Si-I, chromium interstitial adjacent to a substitutional gallium dopant, charge 0, spin 5/2, about C3v symmetry, nucleus: Si with 4 Si at 2.32 to 2.42 Å and 1 Cr at 2.50 Å, 2.5 Å from the atom with the most spin, mean of 3 alike; DFT-HSE06 (remark: the isotropic part lacks core polarization); ²⁹Si isotropic hyperfine coupling constant 9.05 MHz; b(²⁹Si) (A∥ = a + 2b) 0.64 MHz
3C-CSi [F4̄3m, no. 216], scandium on the silicon site, 3C polytype, charge 0, spin 1/2, about C3v symmetry, nucleus: Si with 4 C at 1.88 to 1.89 Å, 3.3 Å from the atom with the most spin, mean of 3 alike; PBEsol on HSE06 geometries (remark: the isotropic part lacks core polarization); ²⁹Si isotropic hyperfine coupling constant 2.67 MHz; b(²⁹Si) (A∥ = a + 2b) -0.19 MHz